First-principles data

harmonic transition-state theory on r2SCAN+rVV10//rev-vdW-DF2 predicts that C2H5(a) → CH3(a) + CH2(a) on the ruthenium (10-15) surface (remark: the same calculation in rev-vdW-DF2 missed its lab check on barriers) has a log10(kf/s⁻¹) at 200 °C of 2.7, a log10(kf/s⁻¹) at 300 °C of 4.7, a log10(kf/s⁻¹) at 400 °C of 6.1 and a lg(k_rev/s⁻¹) at 300 °C, site-normalised, unit coverages of 0.2.

harmonic transition-state theory on optB88-vdW//rev-vdW-DF2 gives MoCl* + H* → Mo* + HCl* on Mo(321) (remark: the same calculation in rev-vdW-DF2 missed its lab check on barriers; probably too high; only an estimate, as no saddle converged) a lg(kf/s⁻¹) at 200 °C, site-normalised, unit coverages of -14.9, a lg(kf/s⁻¹) at 300 °C, site-normalised, unit coverages of -9.7 and a lg(kf/s⁻¹) at 400 °C, site-normalised, unit coverages of -6.1.

harmonic transition-state theory on rev-vdW-DF2 predicts that the elementary step CCHCHCCHC* → CHCCHCHC* + C* over Rh(111) in the presence of 4.0 preadsorbed N* per nm² (A = 1.01 nm²) (remark: this method missed its lab check on clean surfaces' barriers; the layer rearranges into a higher form than its reference, and a lower one may exist) has a log10(kf/s⁻¹) at 200 °C of -2.0, a log10(kf/s⁻¹) at 300 °C of 0.8, a log10(kf/s⁻¹) at 400 °C of 2.7 and a lg(k_rev/s⁻¹) at 300 °C, site-normalised, unit coverages of 2.5.